DFT results

Tl3TaS4 (space group I-43m) was studied in HSE06, where its ε∞ equals 6.20, its refractive index equals 2.49, its birefringence equals 0.000, its optical reflectivity at photon energies below Eg equals 0.182 and its αe equals 33.9 Å³ per formula unit.